Calculated properties

Q: What does HSE give for CF2O3Pb2 (space group C2, #5)?
A: The calculated minimum direct energy gap is 4.42 eV.